DFT (PBEsol) gives FeNiBi2 (space group Cmmm, no. 65) (-1.2% uniaxial strain along [100]) a volume of 19.5 Å³/atom.
PBE0@PBE predicts that ordered Ba0.5Sr0.5ZrO3 (space group Amm2, no. 38) (+1.5% uniaxial strain along [010], other dimensions held) has a calculated band gap of 5.82 eV.
DFT (PBEsol) predicts that Cd2MnS3 (space group Imm2, no. 44) (+0.75% uniaxial strain along [010]) has a largest spin moment on one atom of 4.112 μB, an energy relative to the unstrained cell of 0.179 meV/atom and a uniaxial stress, positive in tension of 0.368 GPa.
SCAN predicts that L10 iron palladium (no spin) has a density of states within about 0.4 eV of the Fermi level of 1.953 states/eV per atom.
PBE+U gives Ba3RuCrO7 (space group I4mm, no. 107) a largest spin moment on one atom of 2.800 μB.
MACE-MPA-0+D3(BJ) (machine-learned potential) gives layered perovskite cesium antimony bromide (-1% uniaxial strain along [1-100]) an energy relative to the unstrained cell of 0.213 meV/atom and a uniaxial stress, positive in tension of -0.181 GPa.
DFT-LDA gives Ge2As2Te5 (space group P-3m1, no. 164) (+4.5% biaxial strain in the (0001) plane) (remark: doubtful: the gap is so narrow that the bands may be crossed or inverted) a calculated band gap of 0.06 eV.
LDA (VWN) gives ordered Zr0.5Hf0.5S2 (space group P-6m2, no. 187) (remark: doubtful) a density of states within about 0.2 eV of the Fermi level of 0.186 states/eV per atom.
r2SCAN+rVV10 predicts that Mo2CSi (space group R-3m, no. 166) has a formation energy of -0.07 eV/atom.
PET-OMAD-S (machine-learned potential) gives Al3As2Sb (space group P3m1, no. 156) an elastic constant C44 of 29.76 GPa, a Poisson's ratio (Hill average) of 0.272, a Vickers hardness (empirical estimate) of 4.926 GPa, a longitudinal speed of sound in a polycrystal of 5.150 km/s, a transverse speed of sound in a polycrystal of 2.884 km/s and an elastic Debye temperature of 327.4 K.
MACE-MPA-0+D3(BJ) (machine-learned potential) predicts that MgCdZnS3 (space group P3m1, no. 156) has a formation energy of -1.00 eV/atom.
PBE+D3(BJ) predicts that CrI2 (space group P21) (+1.5% biaxial strain in the (010) plane) (remark: doubtful: the gap is so narrow that the bands may be inverted) has a mean electron effective mass of 0.97 m_e.
rVV10 predicts that hexagonal boron nitride (+1.5% uniaxial strain along [1-100]) has an energy relative to the unstrained cell of 5.102 meV/atom and a uniaxial stress, positive in tension of 11.96 GPa.
DFT (PBEsol) predicts that ZrTaWC3 (space group P-3m1, no. 164) (-2.4% uniaxial strain along [1-100]) has a density of states within about 0.4 eV of the Fermi level of 0.323 states/eV per atom, an energy relative to the unstrained cell of 9.516 meV/atom and a uniaxial stress, positive in tension of -11.28 GPa.
DFT (PBEsol) predicts that Ba2FeNbO6 (barium iron niobate) (space group P4/mmm, no. 123) (+1.5% biaxial strain in the (001) plane) (remark: not the ground state) has a strain normal to the (001) plane of -1.385 %.
DFT (PBEsol) predicts that In2AlNSb2 (space group Cm, no. 8) has a calculated band gap of 0.00 eV.
PET-OMat-S (machine-learned potential) predicts that Ag2Ni3P (space group R-3m) has a shear modulus (Hill average) of 54.79 GPa, a Young's modulus (Hill average) of 146.3 GPa, an elastic constant C11 of 198.0 GPa, an elastic constant C12 of 103.9 GPa, an elastic constant C13 of 112.9 GPa and an elastic constant C33 of 299.5 GPa.
DFT (PBE) predicts that Mo3ReS8 (space group P-6m2, no. 187) (+3% biaxial strain in the (0001) plane) has a largest spin moment on one atom of 0.284 μB.
MACE-MPA-0 (machine-learned potential) predicts that VNbO4 (space group Cmmm, no. 65) has a volume of 11.6 Å³/atom.
MACE-MPA-0+D3(BJ) (machine-learned potential) gives SnSSe (space group I212121) a volume of 27.9 Å³/atom.
rVV10 gives SbNiS3 (space group C2/m, no. 12) (at 1.5 GPa) a density of states within about 0.2 eV of the Fermi level of 0.473 states/eV per atom.
DFT (PBE) gives TaHfMoC3 (space group P3m1, no. 156) a density of 12.01 g/cm³, a mean distance to the nearest neighbour of 2.232 Å, a lattice constant a of 3.183 Å, a lattice constant c of 7.743 Å and a mean distance from the Hf site to its 6 nearest neighbours of 2.288 Å.
DFT (PBEsol) predicts that BaWSb2 (space group I4/mmm, no. 139) has a volume of 27.6 Å³/atom.
PBEsol+SOC gives Li2PdAg (space group Fm-3m, no. 225) a density of states within about 0.2 eV of the Fermi level of 0.240 states/eV per atom and a mean Fermi velocity of 9.632 10⁵ m/s.
PET-OMat-S (machine-learned potential) predicts that La2FeMnO6 (space group Fm-3m, no. 225) (remark: without LO-TO splitting) has a highest zone-center phonon frequency of 619 cm-1.
r2SCAN meta-GGA gives BeAl (space group P-6m2) (at 4 GPa) a density of states within about 0.2 eV of the Fermi level of 0.366 states/eV per atom and a mean Fermi velocity of 12.36 10⁵ m/s.
DFT (PBE) gives CuAu-ordered InGaP2 (space group P-4m2) a volume of 23.5 Å³/atom.
PW91 predicts that an atomically thin sheet of ordered GaSe0.5S0.5 (-1% uniaxial strain along a shortest lattice vector) (remark: doubtful) has an electron affinity of 3.91 eV.
r2SCAN+D3(BJ) predicts that Hf2TiS3Se3 (space group Cm, no. 8) (-1.5% biaxial strain in the (001) plane) has a lattice constant a of 18.53 Å, a lattice constant b of 3.566 Å, a lattice constant c of 6.034 Å, a density of 6.149 g/cm³, a mean distance to the nearest neighbour of 2.511 Å and a shortest distance from Hf to its first shell of neighbours of 2.509 Å.
DFT (PBE) gives MnNiAgCd (space group P4mm, no. 99) a volume of 15.9 Å³/atom.
DFT (PBE) gives Ba2Sn (space group Pnma, no. 62) (+3% uniaxial strain along [001]) an energy relative to the unstrained cell of 3.575 meV/atom and a uniaxial stress, positive in tension of 0.873 GPa.
DFT (PBEsol) gives YFe2Si2 (space group I4/mmm) a volume of 14.5 Å³/atom.